Calculated properties

B₅N₄P (space group I4̄, No. 82) | r2SCAN (remark: doubtful) | electron effective mass: 0.36 m_e
CuAu₃F₈ (space group C2/m, No. 12) | HSE06+D3(BJ) | electron effective mass: 2.38 m_e
Na₂SrOsO₆ (space group Fm3̄m, No. 225) | PBEsol | electron effective mass: 0.72 m_e
Al5B2P2As5 (space group R3m) | HSE06 | electron effective mass: 0.26 m_e
K₃MoO₃F₃ (space group R3, No. 146) | r2SCAN | electron effective mass: 3.08 m_e
FrBr2 (space group C2/m) | PBEsol | electron effective mass: 0.85 m_e
YGaCO (space group R3̄m, No. 166) | r2SCAN | electron effective mass: 0.53 m_e
LiMgTlO3 (space group Imm2) | LDA | electron effective mass: 0.24 m_e
AgBiSF2 (space group Cmcm) | LDA (remark: doubtful: it relaxed to a cell whose proportions differ from the given one's by over 8%) | electron effective mass: 0.43 m_e
ordered Mg₀.₅Zn₀.₅Se (space group Cm, No. 8) | HSE06 | electron effective mass: 0.17 m_e
ScCuSSe (space group P3m1) | HSE06 | electron effective mass: 0.89 m_e
RbNaMg₂Bi₂ (space group P4mm, No. 99) | PBEsol+D3(BJ) (remark: doubtful: the gap is so narrow that the bands may be inverted) | electron effective mass: 0.04 m_e
NaH₂I (space group Pmmn, No. 59) | HLE16 | electron effective mass: 0.53 m_e
Zr4PdPt3Ge4 (space group P-43m) | PBEsol | electron effective mass: 0.92 m_e
Sr₃CaPb₂Sn₂O₁₂ (space group P1, No. 1) | HSE06 | electron effective mass: 0.40 m_e
La₆TeS₁₂ (space group R3̄, No. 148) | HSE06 | electron effective mass: 0.44 m_e